First-principles data

## TiSiO4 (Cmmm)
PW91 results
remark: without LO-TO splitting
highest Γ-point phonon frequency: 829 cm^-1

## B3PAsSb (P3m1)
PBEsol results
remark: without LO-TO splitting
highest Γ-point phonon frequency: 778 cm^-1